Computed values

## trigonal Na$_2$P$_2$Th (space group No. 164), (10$\bar{1}$1) facet, 10.1 Å thick film
r2SCAN+D4+SOC results
computed band gap E$_g$: 1.6 eV

## orthorhombic Co$_3$Ge$_3$Ti$_2$W (space group No. 38), (010) facet, 10.5 Å thick film
HSEsol results
computed band gap E$_g$: 0.0 eV

## orthorhombic HfNi$_2$Si$_2$Ti (space group No. 31), (100) facet, 5.5 Å thick film
DFT (r2SCAN) results
computed band gap E$_g$: 0.0 eV

## hexagonal ordered Ta$_{0.5}$Nb$_{0.5}$N (space group No. 189)
hybrid DFT (HSE06) results
computed band gap E$_g$: 0.0 eV

## Hf$_3$Pd$_2$Ru, (110) surface slab, approximately 9 Å thick, with Cu on the outermost Pd sites
hybrid DFT (HSE06) results
computed band gap E$_g$: 0.0 eV

## Y2NBi, (100) film, about 11 Å thick (on the ordered crystal's own axes), with Lu for the outermost Y
hybrid DFT (HSE06) results
remark: doubtful: the k-points may have missed a band edge, or a crossing of bands
computed band gap E$_g$: 0.2 eV

## LaTlSeTe (space group R3m), (11-20) surface, 11.2 Å film
hybrid DFT (HSE06) results
computed band gap E$_g$: 1.7 eV

## LiMg3Rh4Zn4 (space group Cm)
DFT (r2SCAN) results
computed band gap E$_g$: 0.0 eV

## tetragonal Bi$_2$OSTe (space group No. 119)
hybrid DFT (HSE06) results
computed band gap E$_g$: 0.4 eV

## orthorhombic ordered Sn$_{0.2}$Si$_{0.8}$ (space group No. 44)
r2SCAN+rVV10 results
computed band gap E$_g$: 0.4 eV

## CoFe$_3$Ni, (11$\bar{2}$0) surface slab, ≈7-Å-thick layer
DFT (PBEsol) results
remark: not the ground state
computed band gap E$_g$: 0.0 eV

## rhombohedral GdLaO$_2$ (space group No. 166)
DFT (r2SCAN) results
computed band gap E$_g$: 0.0 eV